First-principles data

Zr5C2N3(110) (#139), t_film = 6.9 Å; r2SCAN; electronic density of states near the Fermi level (within about 0.2 eV): 0.264 states/eV per atom
SrRh2Zn, (11-20) thin film, ca. 11 Å thick, in the ordered crystal's own setting, outermost Rh sites occupied by Ir; PBEsol; electronic density of states near the Fermi level (within about 0.2 eV): 0.884 states/eV per atom
PtBiSb(001) (#198), t_film = 9.9 Å; PBEsol; electronic density of states near the Fermi level (within about 0.2 eV): 0.410 states/eV per atom
Y2Mo2Ge2C, (100) thin film, ca. 9 Å thick, in the ordered crystal's own setting, outermost Mo sites occupied by Nb; r2SCAN; electronic density of states near the Fermi level (within about 0.2 eV): 0.533 states/eV per atom
Zr2RuGe2(100) (#127), t_film = 6.4 Å; HSE06; electronic density of states near the Fermi level (within about 0.2 eV): 0.544 states/eV per atom
Mg4PdAl (#97); MS-B86bl; electronic density of states near the Fermi level (within about 0.2 eV): 0.321 states/eV per atom
Hf2Ti3CN4(110) (#107), t_film = 8.7 Å; HSEsol; electronic density of states near the Fermi level (within about 0.2 eV): 0.240 states/eV per atom
Ag2CuAl2 (R3m); r²SCAN+rVV10; electronic density of states near the Fermi level (within about 0.2 eV): 0.222 states/eV per atom